TaS2, two-dimensional crystal / rSCAN / E_vac − EF: 6.09 eV
ordered In0.5Ga0.5S, two-dimensional crystal, 2L, parallel orientation, S eclipsing S / PBE+D3 (remark: doubtful) / electron affinity (EA): 4.77 eV
ZrTiN2 (P-6m2), 1 + 1 superlattice / LDA / mean density of states in a window of roughly ±0.4 eV centred on EF: 0.312 states/eV per atom
GeSc2Se2Te2, sheet, two layers, parallel, Se over Te / LDA / bilayer E_bind per unit area: 0.112 J/m²
AgCuNiIn (P4/mmm), superlattice period 1 + 1 / r2SCAN / mean density of states in a window of roughly ±0.4 eV centred on EF: 0.450 states/eV per atom
Hf2PtAl (Pmmm) / LAK / mean density of states in a window of roughly ±0.4 eV centred on EF: 0.713 states/eV per atom
La4BiSbO4 (P4/nmm), 2 + 2 superlattice / MS2 (remark: doubtful: it includes the strain energy of another functional's geometry) / ΔHf: -2.84 eV per atom
Ca2ScReO6 (Fm-3m) / AM05 / calculated VBM–CBM gap: 0.00 eV
NbS2, two-dimensional crystal, 180°-twisted bilayer, S-on-S stacking / PBE+D3(BJ) / E_vac − EF: 6.10 eV
MgPtTlSi (P63mc) / PBE / mean density of states in a window of roughly ±0.4 eV centred on EF: 0.332 states/eV per atom
MgZnCd2Te4 (Pmm2), superlattice period 1 + 1 / PBEsol / atomic volume: 32.4 A^3/atom
NaSbSe2 (Pmmn) / MACE-MPA-0 (machine-learned potential) / atomic volume: 26.3 A^3/atom